DFT results

crystal & space group & case & method & remark & result \\
\hline
PbB2SiO6 & R-3 & - & PW91 & - & directionally averaged hole effective mass (harmonic mean) 1.457 m_e \\
ordered Sc0.75In0.25N & C2/m & -1% (001) biaxial strain & LDA & - & directionally averaged hole effective mass (harmonic mean) 0.567 m_e \\
ordered Sn0.5Si0.5O2 & Cc & [010] axis strained uniaxially by -1.2% & r2SCAN & doubtful & directionally averaged hole effective mass (harmonic mean) 3.911 m_e \\
Ga3TeSeS & - & sheet, biaxially strained in plane by +0.75% & PBE & - & directionally averaged hole effective mass (harmonic mean) 2.748 m_e \\
GeZr2TiO8 & P-4m2 & lattice fixed to that of HfZr2TiO8 & PBE & - & directionally averaged hole effective mass (harmonic mean) 1.895 m_e \\
Al5InTe3Se3 & - & sheet, biaxially strained in plane by +1% & PBEsol & - & directionally averaged hole effective mass (harmonic mean) 2.107 m_e; E_strain 1.579 meV/atom; mean in-plane 2D stress (positive = tensile) 0.758 N/m \\
ordered W0.25Mo0.75Te2 & Pmm2 & - & optB86b-vdW & - & directionally averaged hole effective mass (harmonic mean) 1.441 m_e \\
ordered Hf0.5Zr0.5GeO4 & Pmmm & +2% (001) biaxial strain & r2SCAN & - & directionally averaged hole effective mass (harmonic mean) 2.066 m_e \\
YInAl2O6 & P-3m1 & - & r2SCAN & - & directionally averaged hole effective mass (harmonic mean) 1.668 m_e \\
CuAu-ordered GaAlAs2 & P-4m2 & - & PBE+D3(BJ) & - & directionally averaged hole effective mass (harmonic mean) 0.179 m_e \\
ordered W0.5Mo0.5S0.75Se1.25 & P3m1 & - & GFN1-xTB (tight binding) & doubtful & directionally averaged hole effective mass (harmonic mean) 0.889 m_e \\
ordered In0.75Ga0.25Se0.75S0.25 & P3m1 & - & r2SCAN & - & directionally averaged hole effective mass (harmonic mean) 0.239 m_e \\